Calculated properties

PdNiCo$_4$Y$_6$ in I4/mmm was studied in r2SCAN, where its cell volume per atom equals 20 A^3/atom. HfP2O6F2 in P-3m1 was studied in SevenNet-l3i5+D3(BJ) (machine-learned potential), where its cell volume per atom equals 14 A^3/atom. TaLiNaCsS$_4$ in I-4 was studied in MACE-MPA-0 (machine-learned potential), where its cell volume per atom equals 29 A^3/atom. Within r2SCAN, In$_2$AsBi in I-42d is found to have a cell volume per atom of 33 A^3/atom. Within LDA, NbTa$_2$N$_3$ in P6$_3$/mmc is found to have a cell volume per atom of 10 A^3/atom. Within PBEsol, CoMgSb in F-43m is found to have a cell volume per atom of 18 A^3/atom. Within r2SCAN+SOC, Ti$_4$Si$_3$Pt in Cmmm is found to have a cell volume per atom of 14 A^3/atom. Within r2SCAN, PbZr$_2$Ba$_3$O$_9$ in P-3m1 is found to have a cell volume per atom of 15 A^3/atom. NbIr2Cu in I4/mmm was studied in PET-OMat-S (machine-learned potential), where its cell volume per atom equals 15 A^3/atom. Within PET-MAD-S 1.6 (machine-learned potential), LiZrIrPb in F-43m is found to have a cell volume per atom of 18 A^3/atom. IrCoGe$_2$ in Pmn2$_1$ (-1% uniaxial strain along [010]) was studied in PET-MAD-S 1.6 (machine-learned potential), where its cell volume per atom equals 14 A^3/atom. ScPdNiIn in F-43m was studied in BLYP, where its cell volume per atom equals 17 A^3/atom. Ni$_8$PtPdCo$_2$ in C2/m was studied in HSE06 (remark: doubtful: the cells may be in different spin or electronic states, so their differences needn't come from the stated change), where its cell volume per atom equals 12 A^3/atom. antiperovskite Li$_3$OI was studied in OFR2, where its cell volume per atom equals 14 A^3/atom. Within r2SCAN, TiMo2Ru in I4/mmm is found to have a cell volume per atom of 15 A^3/atom. Within r2SCAN+D3(BJ), Bi$_2$BaO$_4$ in C2/m (at 6 GPa) is found to have a cell volume per atom of 17 A^3/atom.